Computed values

Compound  Symmetry  System  Method  Result
ZnCdSn3O8  Cm  +1.5% uniaxial strain along [010], other dimensions held  r2SCAN+D3(BJ)-ATM  computed Eg^dir 1.844 eV
PbZrO4  I41md  -  M06-SX  computed Eg^dir 3.002 eV
cubic TiS2  Fd-3m  -  HSEsol  computed Eg^dir 0.164 eV
GaIn3O6  R3  -  HSE06  computed Eg^dir 3.103 eV
ZrSi2C3  Imm2  -  evGW@r2SCAN  computed Eg^dir 0.847 eV
Ti3HfSi2C6  P3m1  -1.5% (0001) biaxial strain  GGA-PBEsol  computed Eg^dir 0.721 eV
AsOF  Pna21  +3% uniaxial strain along [001]  HSE06+D3(BJ)  computed Eg^dir 5.554 eV; total energy per atom referenced to zero strain 0.967 meV atom⁻¹; σ (uniaxial, tension positive) 0.603 GPa
Na4OBrI  I4mm  -  HSE06  computed Eg^dir 3.540 eV